Mo2N in P-31m was studied in MACE-MPA-0 (machine-learned potential), where its elastic constant C44 equals 96.62 GPa, its ν (Hill average) equals 0.370, its isotropic aggregate V_P equals 6.605 km s⁻¹, its transverse elastic wave velocity in the polycrystal equals 3.003 km s⁻¹ and its θ_D from the mean sound velocity equals 435.5 K.
Within optB88-vdW, AuBiTe in C2/c, no. 15 (remark: doubtful: the gap is so narrow that the bands may be inverted) is found to have a harmonic mean of the directional hole effective masses of 0.312 m₀.
Y₃Rh₂Au in P4/mmm, no. 123 was studied in PBEsol+DMFT, where its max. long-lived d moment (PM state) equals 0.048 μ_B, its maximum short-time (τ = 0) d-shell moment equals 1.181 μ_B and its QP mass enhancement equals 1.050.
Within PBEsol, Lu4CuIn3 in P4/mmm (+2.4% biaxial strain in the (001) plane, other dimensions held) is found to have an average in-plane stress (σ_xx + σ_yy)/2 (tensile > 0) of 3.355 GPa.
AgAlTe₂ in I-42d, no. 122 ((100) in-plane biaxial strain of +1.5%) was studied in r²SCAN-L, where its average electron effective mass equals 0.14 m₀.
Within r²SCAN+rVV10, Sn₂Te₃ in R-3m, no. 166 ((0001) in-plane biaxial strain of +3%) (remark: doubtful: it relaxed to a cell whose proportions differ from the given one's by over 8%) is found to have a V/N of 33 Å³/atom.
Within PET-OMAD-S (machine-learned potential), PtSi in C2/m, no. 12 is found to have a polycrystalline shear modulus in the Voigt-Reuss-Hill approximation of 44.92 GPa, an E_VRH of 123.7 GPa, a ν (Hill average) of 0.377, an isotropic aggregate V_P of 4.378 km s⁻¹, a transverse elastic wave velocity in the polycrystal of 1.947 km s⁻¹ and a θ_D from the mean sound velocity of 261.6 K.
Within PET-OMat-S (machine-learned potential), Si₂CO₆ in C2, no. 5 ((001) in-plane biaxial strain of +1.5%) is found to have a strain energy per atom of 2.467 meV/atom and an average in-plane stress (σ_xx + σ_yy)/2 (tensile > 0) of 2.371 GPa.
Cs₂NiBr₅ in P4/mmm, no. 123 was studied in HISS, where its V/N equals 38 Å³/atom.
Within AM05, Ta₉Cu in Cmmm, no. 65 (keeping the V₉Cu lattice) is found to have a calculated band-gap energy of 0.0 eV.
Within r2SCAN, ZrNb₂Si₃Ge₃ in C2, no. 5 is found to have a V/N of 16 Å³/atom.
Within HSE06, Ag2ZnSnSTe3 in Cm (+2% biaxial strain in the (001) plane) is found to have a calculated minimum direct band gap of 0.441 eV.